At the r2SCAN level, tetragonal TaNb6W (P4/mmm) shows an interband contribution to ε2 at 3 eV of 20 and an interband contribution to ε2 at 5 eV of 24.

At the r2SCAN level, orthorhombic Mg3Pd5 (Pbam) shows an interband contribution to ε2 at 0.5 eV of 71, an interband contribution to ε2 at 0.75 eV of 30, an interband contribution to ε2 at 1 eV of 32, an interband contribution to ε2 at 1.25 eV of 39, an interband contribution to ε2 at 1.5 eV of 25 and an interband contribution to ε2 at 2 eV of 16.